Computed values

Task: estimate the hybrid DFT (HSE06) result for kesterite Ag2ZnSnTe4.
Answer: calculated smallest direct gap 0.903 eV and hole mass (harmonic mean over directions) 0.192 m_e